Computed values

Task: estimate the ωB97M-V/C-PCM//B3LYP-D4 result for HF/H3PO4-induced Si–N scission in Si(CH3)2(NH2)-NHSiH3 (a cluster mimicking SiCN) in aqueous medium (3 more waters included explicitly, 1 mol dm⁻³ etchant with its components already associated, proceeds associatively) (remark: this method missed its lab check; ωB97M-V's Si-N barriers are far below those from measured etch rates).
Answer: ΔG‡ at 25 °C (maximum rise in G from the reactants or any prior minimum) 31.4 kJ/mol and log₁₀(k_TST/s⁻¹) per bond (25 °C, [preassociated etchant] = 1 M) 7.3

Task: estimate the ωB97M-V/SMD//B3LYP-D4 with no outer waters and a literature proton hydration energy result for the aqueous equilibrium [Cd(C6H5O7)(H2O)5]⁻ ⇌ [Cd(C6H5O7)(OH)(H2O)]²⁻ + 3 H2O + H⁺ (ligand, in any protonation state: citrate) (remark: this method missed its lab check; the method's mean absolute error on like measurements is 4.1 log units).
Answer: −log₁₀ Ka (T = 25 °C) 9.2 and standard Gibbs energy of reaction (ΔrG°) at 25 °C 52.6 kJ/mol

Q: What does RPBE//r2SCAN+rVV10 give for the reaction Sn(Me2amd)3* + F* → Sn vacancy + SnF(Me2amd)3(g) (Me2amd = N,N'-dimethylacetamidinate) at a top Sn atom (originally bonded to 5 O and 1 F) on rutile SnO2(110) fluorinated to a coverage of 9.3 F atoms/nm² (1.29 nm² slab cell) (remark: not checked against measurements; a state may be metastable; crowded by its periodic images; sensitive to the slab's thickness)?
A: The energy to desorb the etch product is -1.09 eV.

Q: What does HSE06 ΔSCF on r2SCAN+rVV10 geometries give for a Cl atom (bonded to Al of the surface) of reacted SiMe3Cl (split into C3H9Si (on F) and Cl (on Al)) on F-covered AlN(0001) (3 F per 4 topmost Al) (surface coverage 1.00 nm⁻²) (remark: not checked against measurements; the slab has an unscreened polarization field; other products may be lower)?
A: The core-level shift (CLS) of Cl 2p3/2 with respect to Cl bound to Si in the free chlorotrimethylsilane molecule is -0.59 eV.

Q: What does HSE give for a magnesium dopant on a hafnium site complexed with an oxygen vacancy (MgHf–VO) in hafnium zirconate (HfZrO4) in Pc (polar orthorhombic phase, Hf and Zr in alternate (001) planes, charge +1, spin 1/2, on the O site with 2 Hf and 1 Zr at a mean 2.11 Å, about C1 symmetry, nucleus: O with 1 Mg at 2.06 Å, 2 Zr at 2.10 to 2.23 Å and 1 Hf at 2.21 Å, 2.84 Å from the atom with the most spin) (remark: this charge is never the stable one)?
A: The smallest-magnitude principal value of the ¹⁷O hyperfine tensor is -0.41 MHz, the ¹⁷O HFC principal value Aii (second largest in magnitude) is -0.46 MHz, the oxygen-17 hyperfine interaction tensor eigenvalue farthest from zero is -11.8 MHz and the core correction A1c to the ¹⁷O Fermi-contact hyperfine coupling is 2.93 MHz.

Task: estimate the rev-vdW-DF2//r2SCAN+rVV10 result for the etch step (*N)2(*NH)SiH + HF(g) + NH3(g) → (*N)2SiHF···*NH2 + NH3(g) (HF adding across the Si-N back bond (to *NH), with NH3 as the proton's relay) on β-Si3N4 (0001) slab, Si-H coverage 6.0 nm⁻² and NH coverage 6.0 nm⁻² (A_cell = 1.50 nm²) (remark: not checked against measurements).
Answer: simultaneous adsorption energy of both reactant molecules (below zero when bound) -1.13 eV, ΔE_rxn with reactants and products at infinite separation 0.04 eV, reaction energy ΔEr (free reactants to adsorbed products, desorption excluded) -0.15 eV and desorption energy of the gas-phase product 0.19 eV

Q: What does HSE06 (relaxed in HSE06) give for F on O's site in amorphous In-Ga-Zn oxide (In:Ga:Zn = 3:2:1) (at an O site originally bonded to Ga at 1.87 Å, Zn at 2.04 Å, Zn at 2.09 Å, In at 2.10 Å, Fermi level at the conduction band minimum, against ½F2 and ½O2) (remark: a learned potential made the glass; not checked against measurements; one site in one model; includes a lasting rearrangement of the glass)?
A: The E_f (q = +1) is -0.77 eV.

Task: estimate the harmonic transition-state theory on RPBE//rev-vdW-DF2 result for the Al(CH3)3Br* → Al(CH3)2Br* + CH3* step on Al-terminated D0₂₃ ZrAl3(110) (remark: further bonds break past the saddle).
Answer: base-10 logarithm of the forward reaction rate constant in s⁻¹ at 200 °C 8.4, base-10 logarithm of the forward reaction rate constant in s⁻¹ at 300 °C 9.1, base-10 logarithm of the forward reaction rate constant in s⁻¹ at 400 °C 9.5 and common logarithm of the rate constant of the back reaction in s⁻¹ per site, at 300 °C and unit coverages 6.7

Task: estimate the HISS result for an O vacancy holding one H in amorphous Sn-Zn oxide (Sn:Zn = 1:2) (mean over sites) (remark: a learned potential made the glass; not checked against measurements).
Answer: insertion energy per H into the vacancy from H2 gas, empty charge state 0, filled charge state +1, EF = CBM (negative means favourable) 0.16 eV and insertion energy per H into the vacancy from H2 gas, empty charge state +2, filled charge state +1, EF = CBM (negative means favourable) -1.18 eV

Q: What does r²SCAN give for niobium-doped rutile GeO2 (P42/mnm), 6.25% Ge-site substitution, 2.2×10²¹ cm⁻³ (without spin-orbit coupling, periodic arrangement of neutral dopant atoms, undoped bulk r2SCAN cell dimensions) (remark: not checked against measurements)?
A: The average energy of the spin-minority Nb d-derived level within the conduction band, referenced to the valence-band maximum is 4.49 eV, the E − EV at the bottom of the minority-spin Nb d conduction-band level is 4.14 eV, the top of the spin-minority Nb d states lying in the conduction band relative to the valence band maximum is 4.84 eV, the occupancy f of the Nb-d level in the CB (minority spin) is 0.0 % and the fraction on the niobium atom of the minority-spin Nb d level in the conduction band is 67 %.

Task: estimate the DD-RSH-CAM result for an argon interstitial defect (Ar_i) in MgZn3Se4 (magnesium zinc selenide) in P-43m (chemically ordered alloy) (remark: the carriers may be the host's own; a lower state may be missing; the guest may have taken a host atom's site; this method missed its lab check).
Answer: (+2/0) defect level above the top of the valence band 1.01 eV and (+2/0) defect level below the bottom of the conduction band 2.37 eV

Q: What does r2SCAN+rVV10//rev-vdW-DF2 give for Ru(acac)2(CO)2* -> Ru(CH3C(O)CHC(CH2)O)(acac)(CO)2* + H* on Ru(0001), Si precoverage 12.6 per nm² (1.59 nm² cell, acac: acetylacetonate) (remark: the same calculation in rev-vdW-DF2 missed its lab check on clean surfaces' barriers; the layer has a lower arrangement that the search missed; the search may have missed a lower arrangement of the layer; DFT didn't follow the whole path; it binds differently on the clean surface)?
A: The change in transition-state energy from the clean surface, with both energies relative to the gas is 2.82 eV.